Calculated properties

Formula & Symmetry & Case & Functional & Result \\
\hline
Ga6N5As & P3m1 & - & DFT-PBEsol & lattice constant a 3.271 Å; lattice constant c 16.69 Å \\
ZnO & - & (110) film, about 10 Å thick & DFT-PBE & lattice constant a 3.266 Å; lattice constant b 4.619 Å; mean distance to the nearest neighbour 1.951 Å; height between the outermost atoms 8.218 Å \\
antimony sulfide iodide (SbSI) & Pnma, #62 & Br_I defect, 1 in 8 & PBE+D3(BJ) & lattice constant a 8.416 Å; lattice constant b 4.040 Å; lattice constant c 10.06 Å; mean distance from the doped site to its 2 nearest neighbours 2.949 Å; change in volume per atom -1.029 % \\
ScSi2NbO8 & I-4m2 & In substituting for Si (site 2 of 2), 1 in 6 & DFT-PBE & lattice constant a 6.541 Å; lattice constant c 6.319 Å; mean distance from the doped site to its 4 nearest neighbours 1.990 Å; change in volume per atom 5.793 % \\